Calculated properties

formula	space group	case	functional	calculated band gap [eV]
CaTl2MoWO8	R3m	-	r2SCAN50	6.94
monoclinic BaSrLaTaO$_6$	Cm, #8	+3% axial strain in the [001] direction	DFT (PBEsol)	3.58